Simulation summary

HSE06 on r²SCAN geometries gives a Zn atom (neighbours O at 1.91, 1.91 and 2.06 Å; nearest metal Ga at 2.88 Å; 1.98 Å from the defect) at an O vacancy (charge +1; the missing O was bonded to 1 In, 1 Ga and 2 Zn; nearest metals Ga at 1.9 Å, Zn at 2.0 Å, Zn at 2.3 Å, In at 2.8 Å and Ga at 3.5 Å) in amorphous In-Ga-Zn oxide (In:Ga:Zn = 1:3:6) (remark: a learned potential made the glass; this form is never the stable one in HSE06) a net s spin on the atom (in its PAW sphere) of 0.036 electrons, a net p spin on the atom (in its PAW sphere) of 0.040 electrons and a net d spin on the atom (in its PAW sphere) of 0.008 electrons.
PBEsol (partly with r²SCAN force constants) + T-matrix and Boltzmann transport predicts that interstitial O in zinc-blende AlAs (space group F-43m) (charge -2, no free-carrier scattering) (remark: the same calculation in r2SCAN missed its lab check on dopants that give free carriers; the defect's scattering is probably a little low) has a threshold defect concentration (lowering the lattice thermal conductivity at 300 K by 10%) of 4.3e+18 cm⁻³ and a threshold defect concentration (lowering the lattice thermal conductivity at 300 K by 50%) of 6e+19 cm⁻³.
r²SCAN+rVV10 gives a single Co adatom on a single pseudomorphic layer of Nb on Mo(110) (remark: functionals disagree on its spin; the added element's arrangement is assumed) a distance to the nearest Nb atom (at the easiest hop's saddle) of 2.47 Å, a height above the clean surface's outermost atom (at the easiest hop's saddle) of 1.99 Å, a Bader charge (at the easiest hop's saddle) of -0.38 e and a magnitude of its Hirshfeld spin moment (at the easiest hop's saddle) of 1.95 μB.
r²SCAN with HSE06 band edges gives Ce replacing Pb in PZT 50/50 (Pb$_2$ZrTiO$_6$) (space group R3m) (Wyckoff 3a site, 9-fold coordinated by O, mean neighbour distance 2.77 Å) (remark: a further charge may be stable; not checked against measurements) a highest stable charge of 2 e and a lowest stable charge of 0.00 e.
r²SCAN+rVV10 gives one K atom on free-standing monolayer 1H-MoSe2 with one Se vacancy in the upper face (where it lands from below) (remark: this method missed its lab check) a height above the sheet's mid-plane of -4.18 Å.
ωB97X-D3(BJ) predicts that gas-phase SiH4 activation by PtCl2(CO)2 through oxidative addition to yield PtH(SiH3)Cl2(CO)2 has a Si-H distance (broken bond, in the product) of 2.73 Å, a Si-H Mayer bond order (broken bond, in the product) of 0.06, a Pt-Si distance (new bond in the product) of 2.36 Å, a Pt-Si Mayer bond order (new bond in the product) of 0.77, a Pt-H distance (new bond in the product) of 1.56 Å and a Pt-H Mayer bond order (new bond in the product) of 0.78.
rev-vdW-DF2 predicts that SiN(CH$_3$)$_2$ on Ni/Si-terminated NiSi(111) has a shortest bond from adsorbate N to surface Si of 1.99 Å, a shortest bond from adsorbate Si to surface Si of 2.30 Å, a shortest bond from adsorbate Si to surface Ni of 2.35 Å, a C-N bond length within the adsorbate of 1.49 Å and a N-Si bond length within the adsorbate of 1.91 Å.
r²SCAN ΔSCF gives a C interstitial in quartz (silicon dioxide) (space group P3$_2$21) (charge -2, atom: Si with 3 O at 1.64 to 1.67 Å and 1 C at 1.75 Å, 1.8 Å from the defect) (remark: such values missed their lab check; the frozen core may make Si's shifts 10 to 20% too large) a core-level Si 2p binding-energy shift (relative to the perfect crystal) of -3.38 eV, an initial-state part of the Si 2p shift (relative to the perfect crystal) of -2.90 eV and a final-state (screening) part of the Si 2p shift (relative to the perfect crystal) of -0.48 eV.
r²SCAN predicts that an O atom (bonded to 1 In and 2 Ga at 1.86 to 2.17 Å) in a-In–Ga–Zn–O with cation ratio In:Ga:Zn = 4:2:3 (pristine, quenched model 2) (remark: such values missed their lab check; a learned potential made the glass) has a quadrupole coupling C_Q of ¹⁷O of 4.55 MHz and a field-gradient asymmetry η of 0.41.
transition-state theory on rev-vdW-DF2//r²SCAN+rVV10 gives the reaction [CHO2]* + MoO2Cl2 → Cl* + [CHO2]MoO2Cl* at a full inhibitor layer of HCOOH (bound by HCOOH + OH* → CHO2* + H2O; 4.5 per nm²), less one molecule per cell, on amorphous Al2O3 with 7.2 OH per nm² (1.11 nm² cell, gas at 10 Pa) (remark: not checked against measurements; one patch of a glass that a learned potential made; other bonds change too; the slab has a lower form; with estimated vibrations) a log10 of the rate constant of the reaction from the adsorbed state in s⁻¹ (400 °C) of 5.8.
GGA-PBEsol predicts that layered hexagonal (held flat) Al0.75Sc0.25N with La on 16.7% of the cation sites (clamped to the wurtzite phase's (0001) plane at +1% biaxial strain, one quasi-random Al28Sc12La8N48 cell) (remark: not checked against measurements) has a lattice constant a of 3.401 Å and a lattice constant c of 4.762 Å.
RPBE//r²SCAN+rVV10 gives the reaction N-H* + SiH3(NiPr2) → N-SiH3* + HNiPr2 (first ligand exchange) on (0001) surface of β-Si$_3$N$_4$ covered by 6.0 NH$_2$ and 6.0 NH per nm² (A = 1.50 nm² per surface cell) (remark: not checked against measurements) an adsorption energy before reaction (negative if bound) of 0.39 eV, a reaction energy (from the separated reactants to the separated products) of -0.30 eV, a reaction energy (from the separated reactants to the adsorbed products, before desorption) of 0.14 eV and a desorption energy of the gaseous product of -0.43 eV.
HSE06 ΔSCF on r²SCAN+rVV10 geometries predicts that an O atom (in C3H8AlO2; bonded to H and Al) of the adsorbed product of the step O-AlMe(OiPr)* + H2O → O-Al(OH)(OiPr)* + CH4 (earlier: AlMe2(OiPr) monomer binds at O-H and loses Me as CH4) on amorphous InGaZnO$_4$ with a surface OH density of 6.9 nm⁻² (at a coverage of 0.86/nm²) (remark: its lab check passed, but had no case like this; one small patch, and a learned potential made the glass; the surface is metastable, as it has a lower form; the product may have lower forms) has a core-level O 1s binding energy (from the vacuum level of the adsorbate-free surface, calibrated to one measured line) of 536.60 eV and a core-level O 1s binding-energy shift (relative to the substrate's own line) of 2.06 eV.
r²SCAN on r²SCAN+rVV10 geometries gives a substrate-free film of 10 cation layers cut parallel to (11-20) from a wurtzite-type ZnO crystal (P63mc) (29 Å² surface cell, 1 O swapped for NH on each of the top and bottom faces) (remark: not checked against measurements) a surface energy (mean of both faces, relative to the crystal and free NH3 and H2O at 0 K) of 1.37 J/m2, an energy relative to the bulk wurtzite (P63mc) phase and free NH3 and H2O at 0 K of 249.3 meV per cation and an energy change from the bare film (per O replaced by NH, taking up NH3 and giving off H2O, negative if favorable) of 0.377 eV.
LDA + Kubo-Greenwood on PBEsol geometries predicts that Ta lattice sites left vacant at random in tantalum monocarbide (TaC) (space group Fm-3m) (2.9 defects per 100 lattice sites, i.e. 6% of the Ta sublattice, static lattice, directionally averaged) (remark: not checked against measurements) has a residual resistivity of 34.8 μΩ cm and a residual resistivity per defect concentration of 12 μΩ cm per % of sites.
ωB97X-D3(BJ) predicts that the transition state of the gas-phase ligand exchange Al(CH3)2Cl + SiH3N(CH3)2 → Al(N(CH3)2)(CH3)Cl + SiH3CH3 (singlet path) has a Al-C distance (breaking bond) of 2.13 Å, a Al-C Mayer bond order (breaking bond) of 0.57, a Si-N distance (breaking bond) of 1.97 Å, a Si-N Mayer bond order (breaking bond) of 0.61, a Al-N distance (forming bond) of 1.88 Å and a Al-N Mayer bond order (forming bond) of 0.69.
HSE06 gives a Li interstitial in monoclinic hafnium dioxide (space group P2$_1$/c) (M$_{tot}$ = 0 μ_B at q = +1, M$_{tot}$ = 1 μ_B at q = 0) (remark: one charge is never the lowest (negative U); the host also self-traps holes; such values missed their lab check) an emission width at 0 K (hole capture at charge 0) of 0.53 eV.
scalar-relativistic r²SCAN predicts that an isolated Zn⁰–Tc⁰ atom pair (lowest-energy electronic state found) has a highest occupied orbital energy (0.3 Å apart) of -3.97 eV, a highest occupied orbital energy (0.35 Å apart) of -4.12 eV, a highest occupied orbital energy (0.4 Å apart) of -4.51 eV, a highest occupied orbital energy (0.45 Å apart) of -4.50 eV, a highest occupied orbital energy (0.5 Å apart) of -4.75 eV and a highest occupied orbital energy (0.6 Å apart) of -3.97 eV.
r²SCAN gives an In atom (bonded to 6 O; 3.53 Å from the defect) at interstitial H (charge -1; as H on metal; nearest metals In at 1.9 Å, Zn at 1.9 Å, Zn at 3.0 Å, In at 3.1 Å and In at 3.3 Å) in a-In–Ga–Zn–O with cation ratio In:Ga:Zn = 5:1:6 (remark: such values missed their lab check, which had only other elements; a learned potential made the glass; usually not the lowest form at this charge) a quadrupole coupling C_Q of ¹¹⁵In of -132 MHz and a field-gradient asymmetry η of 0.34.
r²SCAN+rVV10 gives Si_2O≡Si dangling bond near the Si(001)/HfO$_2$ interface (0.6 Å into the Si from interface 2, the lower (001) face of Si against HfO2, total charge 0, reaction: Si-H + H′2 → Si-H′ + HH′) (remark: one path at one site in one model; the reactants have a lower arrangement; the same calculation in HSE06 missed its lab check) a forward barrier of 1.65 eV.
RPBE//rev-vdW-DF2 predicts that BHOC(CH$_3$)(CHC(CH$_3$)(O))(ads) → BOC(CH$_3$)(CHC(CH$_3$)(O))(ads) + H(ads) on Ir(111) (remark: no saddle, as the path falls straight to the products) has an energy of the proposed path's top above the adsorbed reactant of 0.37 eV.
r²SCAN+rVV10 gives the reaction 1/2 O2(g) → O(surface) on rhodium (100) surface, bare before adsorption, with 13.9 × 10¹⁴ O atoms/cm² adsorbed (surface area of 1.15 nm² per cell) (remark: this method missed its lab check; a rebuilt layer, which a real surface needn't reach; its electronic state is in doubt) a mean reaction energy (from zero up to this coverage) of -1.79 eV and a mean reaction energy (from 10.5 per nm² up to this coverage) of -1.32 eV.
r²SCAN+rVV10 gives perovskite SrTiO$_3$ with 2 substitutional Nd_Sr and 1 V_Sr in 4 formula units (most stable ordering identified (Cm), optimized at zero stress) (remark: not checked against measurements) a mean bond length of Nd of 2.570 Å, a shortest bond of Nd of 2.420 Å, an effective coordination number of Nd of 9.9, a largest displacement of Nd from its ideal site of 0.07 Å, a mean bond length of Sr of 2.694 Å and a shortest bond of Sr of 2.500 Å.
scalar-relativistic r²SCAN predicts that an isolated Ga⁰–W⁰ atom pair (lowest state found, a positive value means W is the positive end of the dipole) has a dipole moment (2.4 Å apart) of 0.77 D.
r²SCAN on HSE06 geometries gives Cu replacing Hf in ordered Hf$_{0.5}$Zr$_{0.5}$O$_2$ (space group Pc) (polar orthorhombic phase, Hf and Zr in alternate (001) planes, charge +1, spin 2, about C1 symmetry, nucleus: O with 1 Cu at 2.04 Å, 1 Zr at 2.38 Å and 1 Hf at 2.39 Å, 2.04 Å from the atom with the most spin, mean of 2 alike) (remark: this charge is never the stable one; a lower, rearranged state exists; in a test radical the isotropic part was over 25% off the all-electron value) an isotropic ¹⁷O hyperfine coupling a of -35.7 MHz and an axial ¹⁷O hyperfine coupling b (A∥ = a + 2b) of -27.0 MHz.
r²SCAN gives an O atom (bonded to 2 In and 2 Zn; 3.85 Å from the defect) at an O vacancy holding one H (charge -1; as H on metal; the missing O was bonded to 1 In and 2 Zn; nearest metals Zn at 1.8 Å, Zn at 2.0 Å, In at 2.2 Å, In at 3.2 Å and Zn at 3.3 Å) in amorphous indium zinc oxide with an atomic In:Zn ratio of 1:2 (remark: not checked against measurements; a learned potential made the glass; it may ionize in a larger cell; metals trap two of the electrons, and in HSE06 such forms are almost never as stable as charge +1; without the cell's charged background, about 0.2 eV higher per unit of positive charge; with the core hole its sign may differ) an initial-state O 1s binding-energy shift (relative to its element's mean in the defect-free film) of 0.47 eV and an initial-state O 1s binding-energy shift (relative to the same atom without the defect) of 0.11 eV.
ωB97M(2)//PBE0-D3(BJ) gives the gas-phase reaction AuF → Au + F (remark: not checked against measurements) a bond dissociation enthalpy at 298 K of 294.4 kJ/mol.
scalar-relativistic PBE0 gives an isolated Cl⁰–Re⁰ atom pair (lowest state found, referenced to the free atoms) (remark: not checked against measurements; lacks spin-orbit coupling, which matters here) an interaction energy (1 Å apart) of 131.8 eV, an interaction energy (1.1 Å apart) of 83.14 eV, an interaction energy (1.2 Å apart) of 52.18 eV, an interaction energy (1.3 Å apart) of 32.64 eV, an interaction energy (1.4 Å apart) of 19.99 eV and an interaction energy (1.5 Å apart) of 11.37 eV.
r²SCAN-D4//ωB97X-D3(BJ) predicts that the gas-phase dissociative ionization e⁻ + Mo(Me-amd) → Mo⁺ + Me-amd + 2 e⁻ (Me-amd: N,N'-dimethylacetamidinato) (remark: not checked against measurements) has a thermochemical threshold energy at 0 K of 9.96 eV.
r²SCAN predicts that Ru at the Σ5 (001) twist grain boundary in fcc Cu (most stable site, one solute atom per 0.64 nm²) has a shortest Ru-Cu distance from the solute of 2.62 Å, a Bader charge of the Ru solute of -0.13 e, a Hirshfeld magnetic moment of the Ru solute of 1.02 μB and a Voronoi volume of the Ru solute of 13.3 Å³.
CCSD(T) with measured sublimation enthalpies gives the reaction Ru(C2H5)Cp(CO)2(g) + 2 HCHO(g) → Ru(s) + 7/2 C2H2(g) + 4 CO(g) + 7/2 H2(g) a reaction enthalpy at 298 K of 8.29 eV.
r²SCAN+rVV10 predicts that a free-standing (011) slab of monoclinic (P21/c) ZrO$_2$ with 8 cation layers (relaxed in-plane lattice parameters, as-cut surface areas, clean surfaces) (remark: not checked against measurements) has a lower principal in-plane strain from the bulk's lattice (positive if tensile) of -1.65 %, a higher principal in-plane strain from the bulk's lattice (positive if tensile) of 1.02 % and an energy gained by relaxing the in-plane lattice of 7.1 meV per cation.